Calculated properties

- ScMoBC (Cmcm): PBEsol ΔHf -0.6 eV per atom
- tetragonal thallium monoselenide (#140): r²SCAN+rVV10 ΔHf -0.4 eV per atom [observed: formation enthalpy -61.1 kJ/mol (tetragonal, 298 K)]
- ThWO5 (#2): r²SCANh cell volume per atom 14 Å³/atom
- Hg2WO4 (mercury(I) tungstate) (#7): r²SCAN with independent particles and HSE06's gap, at 589 nm birefringence at 589 nm (if below the direct band gap) 0.541, real part of the refractive index at 589 nm (provided the direct gap exceeds the photon energy) 2.50
- Na3Cu7O5 (#190): r²SCAN+U crystal density 4.68 g cm⁻³
- AlTa7N8 (#225): r²SCAN, with independent particles film extinction coefficient at 193 nm 1.16, film refractive index at 193 nm 2.30, absorber thickness for OD = 3 at λ = 193 nm 90 nm
- Y4Sc7ZrO16 (#6): r2SCAN ΔHf -3.6 eV per atom
- Fe3Co2NiSi2 (#115), double counting: fixed, bands: r2scan, kelvin: 600: r²SCAN+DMFT at 600 K with a fixed double counting, paramagnetic, with an assumed rate for phonons electrical resistivity at 600 K from dynamical mean-field theory 161 μΩ-cm, S (DMFT, 600 K) -30 uV/K
- Co5B16 (#51), (100) surface plane, no spin: r2SCAN γ_surf 2.3 J/m2
- LiBeAlO3 (#160): HSE06 computed smallest direct band-gap energy Eg,dir 8.81 eV
- AgAl(AsO4)F (Pnna): r²SCAN+rVV10 computed band gap Eg 2.6 eV
- Cu3WO6 (Pa-3), temperature: 300: Boltzmann equation in PET-OMat, on a structure that the potential relaxed and DFT didn't isotropic average of the lattice thermal conductivity κl at 300 K from MLP-based BTE calculations 1.57 W/m-K, maximum directional lattice thermal conductivity κ_lat at T = 300 K (BTE with MLIP force constants) 1.57 W/m-K, Boltzmann-transport lattice thermal conductivity κl along the poorest-conducting direction at 300 K from a machine-learned force field 1.57 W/m-K, ratio of largest to smallest principal lattice thermal conductivity at 300 K from the phonon Boltzmann equation with a machine-learnt potential 1.00, directionally averaged lattice thermal conductivity κL of the isotopically pure crystal at 300 K from the phonon BTE with an ML potential 1.57 W/m-K, MLIP-BTE average phonon linewidth normalized by frequency at 300 K 5.27 %
- Cs4KSiBiAs2 (P21/m), (001) surface: r2SCAN ionization potential (IP) 1.9 eV
- MgCrRhS4 (#74), temperature: 300: Boltzmann equation in r²SCAN (remark: without scattering by spins) mean phonon thermal conductivity at 300 K calculated with the r2SCAN functional 22.6 W/m-K, minimum over directions of the lattice thermal conductivity κl at 300 K from r2SCAN Boltzmann transport 21.05 W/m-K, ratio of maximum to minimum directional lattice thermal conductivity at 300 K from the Boltzmann transport equation with the r2SCAN functional 1.19
- BeB2CN4 (#1): HSE06 computed band gap Eg 4.1 eV
- Zn2GaO2N (#160): HSE06 computed smallest direct band-gap energy Eg,dir 2.40 eV, computed Eg (with SOC) 2.39 eV, crystal density 5.82 g cm⁻³, E_hull (compound itself excluded from the hull) 7 meV atom⁻¹